Calculated properties

| formula | space group | case | method | remark | result |
|---|---|---|---|---|---|
| first-order saddle point on the gas-phase ligand-exchange pathway from Rh(CH2CHCH2)(CO)2 + Si2H6 to RhH(CO)2 + CH2CHCH2SiH2SiH3 | - | step 2 of 2 on the singlet surface | ωB97X-D3(BJ) | - | Si-C bond distance (bond that forms during the reaction) 2.09 Å; Si–C Mayer BO (bond made in the reaction) 0.77 |
| clean Au(111) | - | ordered monolayer of the thiol C12H26S (R-SH → RS* + ½ H2, R = dodecyl), 2-molecule cell, 5.49 molecules/nm² | r2SCAN+rVV10 on rev-vdW-DF2 geometries | this kind of calculation missed its lab check; without the metal adatoms that real thiolates bind; such changes were mostly too negative; without the herringbone reconstruction | ΔΦ -1.00 eV |
| bare Cu(111) against amorphous Si3N4 having 4.3 NH2 and 4.3 NH sites per nm² | - | initial uptake of tetrakis(tert-butoxo)hafnium after the inhibitor pyridine (100 Pa; a full layer wherever it stays), precursor gas at 10 Pa | transition-state theory on rev-vdW-DF2//r2SCAN+rVV10 (no better than guessing on published processes) | this method missed its lab check on sticking probabilities; first steps on ideal surfaces, not a film's selectivity; one patch of a glass that a learned potential made; the slab has a lower form; this approach missed its lab check on selectivity; uptake on Cu(111) is rough | log10 of the uptake rate ratio of Cu(111) to Si3N4 at 150 °C -2.0 |
| HfO2/SiO2 (IL)/Si(110) | - | Si dangling bond (backed by three Si, a centre of the Pb family) (charge 0; spin moment 1 μB; 0.9 Å into the Si from the Si/SiO2 interface at the channel's upper face; nearest its centre are Si at 0.0 Å, Si at 2.3 Å and Si at 2.3 Å) in a stack | PBEsol on HSE06 geometries | atoms' shifts narrowly missed their lab check; one small model of the interface | defect-induced Si 2p BE shift in the initial-state approximation (one atom, 0.0 Å from the defect center) 0.36 eV; defect-induced Si 2p XPS binding energy shift in the initial-state approximation, averaged over the 2 atoms forming the lower-valued of 2 sets located 2.3 Å from the center of the defect -0.01 eV; initial-state Si 2p BE shift due to the defect for the atom with the higher of 2 distinct values 2.3 Å from its center 0.17 eV; defect-induced O 1s BE shift in the initial-state approximation (one atom, 3.0 Å from the defect center) 0.22 eV; defect-induced O 1s BE shift in the initial-state approximation (one atom, 3.2 Å from the defect center) -0.01 eV; defect-induced O 1s BE shift in the initial-state approximation (one atom, 3.4 Å from the defect center) 0.02 eV |
| bare C54-TiSi2(001) | - | surface Ti atom (bonded to 8 Si, and to O of the adsorbate; level with the adsorbate-free surface's top heavy atom; one of 2 alike) beside intact adsorbed CF3COOH, coverage 0.64 per nm² | r2SCAN ΔSCF on r2SCAN+rVV10 geometries | its lab check passed, but had no case like this; the thin slab distorts; the surface is metastable, as it has a lower form; its calibration, in a metal, may not carry over | EB(Ti 2p3/2) (EF = 0, calibrated to one experimental line) 453.92 eV |
| monoclinic hafnium oxide | P21/c | missing oxygen atom paired with substitutional fluorine on the oxygen site, ground-state configuration in each charge state | hybrid DFT (HSE06) | not checked against measurements | relaxation volume at charge -1, Fermi level at the top of the valence band 0.8 Å³; defect relaxation volume in charge state -1 at EF = E_CBM 0.8 Å³; strain derivative of the defect formation energy, dE_f/dε, for biaxial tension in the (001) plane, q = -1, EF at the VBM -93 meV/%; formation energy change per unit tensile strain under [100] uniaxial stress, q = -1, EF at the valence band maximum -51 meV/% |
| HCHO on Al-terminated Al3Ta(110) | - | - | rev-vdW-DF2 | this method missed its lab check on binding energies | harmonic-oscillator adsorption free energy at 10 Pa, 200 °C -0.30 eV; harmonic-oscillator adsorption free energy at 10 Pa, 300 °C -0.03 eV; harmonic-oscillator adsorption free energy at 10 Pa, 400 °C 0.23 eV |
| CH2OH_ads → CHOH_ads + H_ads on silicon-terminated NiSi2(111) | - | - | rev-vdW-DF2 | not checked against measurements | reaction energy with each species adsorbed separately 0.83 eV |
| gaseous SO2Cl2⁻ | - | doublet, anion of: sulfuryl chloride | ωB97X-D3(BJ) | - | Hirshfeld partial charge on sulfur 0.40 e; Hirshfeld charge on each O atom -0.33 e; Hirshfeld charge on each Cl atom -0.36 e; Hirshfeld spin on S 0.26; per-atom O Hirshfeld spin population 0.05; per-atom Cl Hirshfeld spin population 0.32 |
| alpha-alumina | - | substitutional selenium on the oxygen site, net spin 1 μB at charge +3 and 0 μB at charge +2, in a metastable form at charge +3 and +2 | DFT (r2SCAN) | one charge is never the lowest (negative U); such energies were too low in their lab check | vertical emission energy for radiative electron capture at charge state +3 3.17 eV; vertical excitation energy from the VBM to the defect level, initial charge state +3 3.98 eV |
| β-Ga2O3 | C2/m | Tc on Ga's site, on the Ga site with 6 O neighbours at a mean 2.00 Å, net spin 2 μB at charge +2 and 3 μB at charge +1 | r2SCAN + one-dimensional multiphonon theory with HSE06 coupling | the host also self-traps holes; the repulsion is overstated; such values missed their lab check badly, and real capture can be far faster | direct multiphonon hole capture cross-section at room temperature, charge state +1 9.1e-22 cm² |
| gaseous Te(OEt)2 | - | name: diethoxotellurium | r2SCAN-D4//ωB97X-D3(BJ) | not checked against measurements | vertical IP 7.93 eV; adiabatic ionization energy 7.54 eV; adiabatic electron affinity (EA_a) 1.35 eV; E(neutral) − E(anion) at the anion's equilibrium geometry 2.61 eV |
| bixbyite indium oxide | - | substitutional silicon on the indium site paired with substitutional nitrogen on the oxygen site, charge +3, C1 symmetry, local vibrational mode: the 6th highest of 6, mostly of atoms other than the defect's N and Si, in a phonon gap | DFT (r2SCAN) | its lab check passed, but had no case like this; may lie within the host's longitudinal optical band | ω_harm 271 cm^-1; harmonic vibrational frequency with silicon-30 substituted for the defect's silicon-28 atom 270 cm^-1 |
| trimethyl(pyrrolidino)silane adsorbed on TiN(111), with a full layer of NH in the places of the next N | - | adsorbed as the whole molecule, 1.08 per square nanometre | r2SCAN+rVV10 | an idealized termination | net charge of the adsorbed species by Bader partitioning -0.01 e; change in surface work function due to the adsorbate -0.03 eV |
| filled skutterudite BaOs4Sb12 | - | DFT-r2SCAN optimised crystal structure | LAK | - | ballistic conductance per unit area across the (001) plane 0.217 ×10¹⁵ S/m²; ballistic conductance per unit area across the (110) plane 0.226 ×10¹⁵ S/m²; ballistic conductance per unit area across the (111) plane 0.230 ×10¹⁵ S/m² |
| gaseous Mo(CO)2(CNMe) | - | name: dicarbonyl(methyl isocyanide)molybdenum | ωB97X-D3(BJ) | - | shortest distance from the central molybdenum atom to a ligand carbon atom 1.893 Å; longest center-to-ligand Mo–C distance 1.962 Å; smallest C–Mo–C bond angle 86 deg; widest C–Mo–C angle 87 deg |